First-principles data

PdSnTe3 in P21/m by r2SCAN+rVV10 => interband imaginary permittivity ε″ at 0.5 eV 40, interband imaginary permittivity ε″ at 0.75 eV 36, interband imaginary permittivity ε″ at 1 eV 34, interband imaginary permittivity ε″ at 1.25 eV 29, interband imaginary permittivity ε″ at 1.5 eV 25, interband imaginary permittivity ε″ at 2 eV 25
YRh2Ga in R-3m by r²SCAN => interband imaginary permittivity ε″ at 0.5 eV 100, interband imaginary permittivity ε″ at 0.75 eV 64, interband imaginary permittivity ε″ at 1 eV 40, interband imaginary permittivity ε″ at 1.25 eV 34, interband imaginary permittivity ε″ at 1.5 eV 29, interband imaginary permittivity ε″ at 2 eV 24
Sc6Ag5Ga in Cmmm by r²SCAN => interband imaginary permittivity ε″ at 0.5 eV 68, interband imaginary permittivity ε″ at 0.75 eV 24, interband imaginary permittivity ε″ at 1 eV 12, interband imaginary permittivity ε″ at 1.25 eV 12, interband imaginary permittivity ε″ at 1.5 eV 11, interband imaginary permittivity ε″ at 2 eV 8.3
Hf2TiNbN in P4/mmm by r²SCAN => interband imaginary permittivity ε″ at 0.5 eV 47, interband imaginary permittivity ε″ at 0.75 eV 48, interband imaginary permittivity ε″ at 1 eV 37, interband imaginary permittivity ε″ at 1.25 eV 30, interband imaginary permittivity ε″ at 1.5 eV 26, interband imaginary permittivity ε″ at 2 eV 20